HSE gives Cu_In defect near the interface between amorphous HfO2 and the amorphous In3GaZn2O8 beneath it (at a depth of 0.6 Å in amorphous In3GaZn2O8 from interface 2, 6-fold coordinated by O) (remark: one site in one model; includes a wider rearrangement of the stack; involves a charge at which the stack's own anions bond to each other; a broken-symmetry spin state; includes rebonding) a vertical level above valence band of amorphous In3GaZn2O8 (charge +2 to +1) of 2.46 eV, a relaxation energy after the vertical transition (charge +2 to +1) of 1.41 eV, a vertical level above valence band of amorphous In3GaZn2O8 (charge +1 to +2) of 0.20 eV, a relaxation energy after the vertical transition (charge +1 to +2) of 0.84 eV and a mass-weighted displacement ΔQ between the charge states (+2/+1) of 5.9 amu^½ Å.